{"formula": "HfP2Sr", "sg": "No. 160", "case": "(11-20) surface plane, 7.6 Å thick layer", "xc": "r²SCAN+SOC", "computed E_gap [eV]": 0.6}